Computed values

Task: estimate the PBE result for CoNiGeSi in P21/m, No. 11 (remark: doubtful: it includes the strain energy of another functional's geometry).
Answer: enthalpy of formation -0.3 eV/atom

Q: What does PBE+D3(BJ) give for a free-standing 2D crystal of triniobium octachloride in P-3m1, No. 164 (1 layer thick)?
A: The mean density of states in a window of roughly ±0.2 eV centred on E_F is 0.480 states/eV per atom.

Task: estimate the PBE result for the neutral Mg self-interstitial in h-magnesium oxide in P63/mmc, No. 194 (simulation box of 32 atoms).
Answer: largest host-atom relaxation distance 0.201 Å

Q: What does PBEsol give for 4H-silicon carbide in P63mc, No. 186?
A: The cell parameter a is 3.083 Å and the unit-cell edge length c is 10.09 Å.
Measurements on it find a = 3.09, c = 10.08 Å (4H, 300 K).

Q: What does SevenNet-0 (machine-learned potential) give for YSc2N3(010) in Immm, No. 71 (4.6-Å-thick slab)?
A: The specific surface energy is 1.0 J/m².

Task: estimate the PBEsol result for Ge-site Sb (site 4 of 5) in Ge5Si9 in R3m, No. 160 (1/15 substitution).
Answer: cell parameter a 3.909 Å, unit-cell edge length c 66.96 Å, average distance from the impurity site to the 4 nearest atoms 2.592 Å and change in average atomic volume 0.926 %

Task: estimate the PBEsol result for TiNbCN in P4/mmm, No. 123 (remark: without LO-TO splitting).
Answer: highest-frequency Γ mode without LO–TO splitting 612 cm⁻¹

Q: What does MACE-MPA-0 (machine-learned potential) give for the neutral N vacancy (site 1 of 3) in Ga5AlN6 in P31m, No. 157 (36-atom supercell, referenced to the pure elements)?
A: The E_form is 3.5 eV.

Task: estimate the PBEsol result for the neutral Al vacancy in CuIrAl in Pmmm, No. 47 (24-atom supercell, referenced to the pure elements).
Answer: E_form 3.5 eV

Q: What does PBE+D4 give for a neutral Al interstitial in GaAl2AsSb2 in P1 (24-atom cell, from the pure elements) (remark: doubtful: it includes the strain energy of another functional's geometry)?
A: The E_form is 1.4 eV.

Q: What does PBEsol give for HfVO4(100) in P-421m, No. 113 (9.3-Å-thick slab) (remark: doubtful: differences from other cells or methods may come from unequal k-meshes, smearings or other settings)?
A: The near-E_F spin polarization is 99.92 %.

Task: estimate the MACE-MPA-0 (machine-learned potential) result for Hf2VNbN4 in Pmm2, No. 25.
Answer: volume per atom 11 Å3/atom

Task: estimate the PBE result for molybdenum monocarbide in P63/mmc, No. 194.
Answer: mean density of states in a window of roughly ±0.2 eV centred on E_F 0.379 states/eV per atom and average electron speed at the Fermi level 3.608 10⁵ m/s

Task: estimate the PBEsol result for NiCu(100) in C2/m, No. 12 (12.1-Å-thick slab).
Answer: magnetization M 0.2 μ_B/atom

Q: What does rev-vdW-DF2 give for Te-site Bi (site 2 of 2) in SnSTe in P3m1, No. 156 (1/8 substitution)?
A: The mean density of states in a window of roughly ±0.4 eV centred on E_F is 0.510 states/eV per atom.

Task: estimate the GFN1-xTB (tight binding) result for In5P4As in R3m, No. 160.
Answer: K_0 65 GPa